Computed values

* bare Ti(0001), Si atom (in C6H12NSi2; bonded to N and 3 C; one of 2 alike) of reacted SiMe3(NHSiMe3) (split into C6H12NSi2 (on Ti) and 7 × H (on Ti)), coverage 0.84 per nm²: PBEsol ΔSCF on r2SCAN+rVV10 geometries (remark: not checked against measurements; other products may be lower) core-level Si 2p3/2 binding-energy shift (relative to Si bonded to N and 3 C in gaseous SiMe3(NHSiMe3), after adding the adsorbate-free surface's work function) -0.79 eV